Computed values

Fe₂O₃ [P4₁22, #91]; r2SCAN+U; heat of formation: -1.7 eV per atom [measured: Fe2O3 (haematite, R-3c): formation enthalpy -824.2 kJ/mol (298.15 K)]
SnSe₃ [C2/m, #12]; r2SCAN+rVV10; heat of formation: -0.2 eV per atom
RuCu₂O₅ [Cmmm, #65]; r2SCAN; magnetic moment per atom: 0.0 Bohr magnetons per atom
Ni₂MgH₃ [I4/mmm, #139]; r2SCAN; mass loss as H₂ in the first decomposition step: 0.70 %